Computed values

With r2SCAN, we obtain for HfNb (P2<sub>1</sub>/m) a mean Hf-site bond distance (CN = 14) of 3.177 Å.